HSE06 + spin-orbit coupling gives HfPtGe (Pnma) a number density of carriers of each sign without doping at 300 K of 6.2e+19 cm^-3, a number density of carriers of each sign without doping at 600 K of 1e+20 cm^-3 and a number density of carriers of each sign without doping at 900 K of 1.8e+20 cm^-3. HSE06 + spin-orbit coupling gives ZrOTe (P4/nmm) a number density of carriers of each sign without doping at 600 K of 5.6e+15 cm^-3 and a number density of carriers of each sign without doping at 900 K of 3.5e+17 cm^-3. r2SCAN + spin-orbit coupling gives Ba5Sb2O2 (P4/mmm) (remark: The undoped crystal's own electrons and holes change the coefficient by 10 μV/K or more up to 10¹⁸ per cm³ at 600 K and up to 10¹⁹ at 900 K, and the second set's often at heavier doping and lower temperature too. Those values hang on the gap, and on giving electrons and holes the same relaxation time. r2SCAN usually makes a gap too narrow. HSE06 gives these bands a gap of 0.68 eV) a number density of carriers of each sign without doping at 300 K of 6e+14 cm^-3, a number density of carriers of each sign without doping at 600 K of 1.7e+17 cm^-3 and a number density of carriers of each sign without doping at 900 K of 1.7e+18 cm^-3. r2SCAN + spin-orbit coupling gives sulphotsumoite (Bi3Te2S) (remark: The undoped crystal's own electrons and holes change the coefficient by 10 μV/K or more up to 10¹⁹ per cm³ at 300 K, up to 10²⁰ at 600 K and up to 10²⁰ at 900 K, and the second set's often at heavier doping and lower temperature too. Those values hang on the gap, and on giving electrons and holes the same relaxation time. r2SCAN usually makes a gap too narrow. HSE06 gives these bands a gap of 0.05 eV) a number density of carriers of each sign without doping at 300 K of 2e+19 cm^-3, a number density of carriers of each sign without doping at 600 K of 8.5e+19 cm^-3 and a number density of carriers of each sign without doping at 900 K of 1.6e+20 cm^-3. HSE06 + spin-orbit coupling predicts that ZrSnS3 (Pnma) has a number density of carriers of each sign without doping at 900 K of 1.5e+16 cm^-3. r2SCAN + spin-orbit coupling predicts that α-SnS (Pnma) (remark: The undoped crystal's own electrons and holes change the coefficient by 10 μV/K or more up to 10¹⁸ per cm³ at 600 K and up to 10¹⁹ at 900 K, and the second set's often at heavier doping and lower temperature too. Those values hang on the gap, and on giving electrons and holes the same relaxation time. r2SCAN usually makes a gap too narrow. HSE06 gives these bands a gap of 0.66 eV) has a number density of carriers of each sign without doping at 300 K of 7.8e+14 cm^-3, a number density of carriers of each sign without doping at 600 K of 2.2e+17 cm^-3 and a number density of carriers of each sign without doping at 900 K of 2e+18 cm^-3. r2SCAN + spin-orbit coupling gives Zn4TeSe3 (P-43m) a number density of carriers of each sign without doping at 900 K of 2.9e+15 cm^-3. r2SCAN + spin-orbit coupling predicts that CdZnTeSe (Cc) has a number density of carriers of each sign without doping at 600 K of 1.1e+14 cm^-3 and a number density of carriers of each sign without doping at 900 K of 1.1e+16 cm^-3.